Calculated properties

A Ni dopant on a Rh site in RhBiS (P213) (x_Ni = 25%) was studied in HSE06, where its calculated largest spacing between adjacent energy levels near the Fermi level equals 0.310 eV and its calculated occupied-unoccupied gap equals 0.000 eV.

ordered TiTa0.5Nb1.5 (P-1) was studied in PET-OMat-S (machine-learned potential), where its bulk modulus equals 143 GPa.

The (010) surface of Nb2Co3Cu (Ama2) (12.3 Å film) was studied in HSE06 (remark: doubtful: it includes the strain energy of another functional's geometry), where its surface energy equals 2.3 J/m^2.

Within r²SCAN, the (010) facet of NbW3Mo8 (Cmmm) (thickness t = 4.7 Å) is found to have a surface energy of 3.9 J/m^2.

Within PBEsol, the (001) surface of MgRuO4 (P21/c) (5.0 Å film) is found to have an EA of 5.2 eV.

The (100) facet of Au3Cu (I4/mmm) (thickness t = 9.9 Å) was studied in LDA, where its calculated band gap E_g equals 0.0 eV. Measurements on bulk Au3Cu (ordered L1_2, Pm-3m) find a band gap of 0 eV (metallic, no gap).

Within vdW-DF-cx, the (010) facet of Pd2PtGe2 (Cmc21) (thickness t = 20.4 Å) is found to have a DOS near E_F (about ±0.2 eV) of 0.300 states/eV per atom.

The (001) facet of Pt3Sn4 (C2/m) (thickness t = 10.8 Å) was studied in optB88-vdW, where its vacuum work function equals 4.7 eV.

P substituting for Te in CuHg2GaTe4 (I-42m) (1 in 16) was studied in LDA (remark: doubtful: it includes the strain energy of another functional's geometry), where its substitution energy E_sub equals 0.5 eV.

Within PBEsol, MnFe6Ge6 (P6/mmm) is found to have a net spin moment of 0.9 μB per atom.

Within LAK, a neutral Ir vacancy in IrO2 (P42/mnm) (24-atom cell, Ir-rich) (remark: doubtful: it includes the strain energy of another functional's geometry) is found to have a formation energy of 4.1 eV.

Within r²SCAN, the (11-20) facet of ZrNb3Al2C2 (P3m1) (thickness t = 4.7 Å) is found to have a DOS near E_F (about ±0.2 eV) of 0.647 states/eV per atom.

Within PBEsol, a Ga dopant on a Zn site (4-fold site) in Zn4As2Se (Cmcm) (sublattice concentration 1/16) is found to have an a-axis length of 6.511 Å, a b-axis length of 11.18 Å, a unit cell dimension c of 8.013 Å, a mean distance between the dopant and its 4 nearest neighbours of 2.548 Å and an atomic volume change ΔΩ/Ω_0 of 0.634 %.

Ca2GeS4 (Fddd) was studied in MACE-MPA-0 (machine-learned potential), where its average volume per atom equals 25 Å³ per atom.

CaZrP (P4/nmm) was studied in PET-OMAD-S (machine-learned potential), where its ΔH_f equals -1.0 eV per atom.

Within r²SCAN, the (11-20) facet of NiCuAl3 (R3m) (thickness t = 8.3 Å) is found to have a surface energy of 1.4 J/m^2.

Within HSE06+D3, ordered In0.75Ga0.25Te0.25Se0.5S0.25 (P2/m) is found to have a mixing enthalpy with respect to P2/m Ga4TeSe2S and P2/m In4TeSe2S of 28.20 meV/atom.

Within HSE06, a Zn dopant on an Al site (site 1 of 3) in CuAl5 (P4/mmm) (sublattice concentration 1/20) (remark: doubtful: it includes the strain energy of another functional's geometry) is found to have a substitution energy E_sub of 0.0 eV.

Hf4InC2As (P-6m2) was studied in PET-MAD-S 1.6 (machine-learned potential), where its Hill-averaged shear modulus G_H equals 102.0 GPa, its aggregate Young's modulus Y (VRH) equals 245.9 GPa, its c11 equals 260.6 GPa, its c12 equals 53.88 GPa, its c13 equals 77.33 GPa and its c33 equals 328.5 GPa.

The (11-20) facet of Y2Ga2Se (R-3m) (thickness t = 8.2 Å) was studied in PBEsol, where its surface energy equals 1.3 J/m^2.

Within GAM, the (001) facet of Ni2PtF8 (C2/m) (thickness t = 12.5 Å) (remark: not the ground state) is found to have an EA of 6.6 eV.

The (010) surface of baddeleyite-type TiO2 (P21/c) (7.3 Å film) was studied in PBEsol, where its EA equals 3.8 eV. In the lab, TiO2 (rutile, P42/mnm) shows an electron affinity of 4 eV (single crystal, vacuum-reduced n-type, derived using Au work function 4.9 eV, Au Schottky barrier height).

Within LDA, the (11-20) facet of NiAgCu2 (R3m) (thickness t = 7.9 Å) (remark: doubtful: it includes the strain energy of another functional's geometry) is found to have a surface energy of 2.0 J/m^2.

Within r²SCAN, H4NF-III is found to have a longitudinal wave velocity of the polycrystalline aggregate of 7.080 km s⁻¹, a shear sound speed (polycrystalline) of 3.816 km s⁻¹ and a Debye temperature (elastic) of 709.7 K.

Within PET-OMat-S (machine-learned potential), the (11-20) facet of InBiSe2 (R3m) (thickness t = 6.3 Å) is found to have a surface energy of 0.3 J/m^2.

Within LDA, HfInSe2 (R3m) is found to have a ΔH_f of -1.0 eV per atom.

A Re dopant on a Ta site in trirutile-type MgTa2O6 (sublattice concentration 1/8) was studied in r2SCAN+rVV10, where its substitution energy E_sub equals 5.8 eV.

A neutral Co-on-Sn antisite (11-fold site) in Co5Ga3Sn2 (P21/m) (supercell of 40 atoms) was studied in PBEsol (remark: doubtful: it relaxed to a cell whose proportions differ from the given one's by over 8%), where its DOS near E_F (about ±0.4 eV) equals 1.097 states/eV per atom, its electron spin polarization in an energy window around E_F equals -11.44 %, its total spin magnetic moment of the cell equals 5.117 μB and its maximum local spin moment equals 1.611 μB.

The (100) surface of CaRuBN (P4/nmm) (3.6 Å film) was studied in PBEsol, where its DOS near E_F (about ±0.2 eV) equals 1.221 states/eV per atom.

Within r2SCAN+rVV10, HfTaSe4 (P-1) is found to have an average volume per atom of 24 Å³ per atom.

Within LDA, BaCuAs (P213) (remark: doubtful) is found to have a conduction-band effective mass of 0.33 m0.

Within SCAN, the (110) facet of CsKSiH6 (F-43m) (thickness t = 11.4 Å) is found to have a VBM depth below vacuum of 4.4 eV.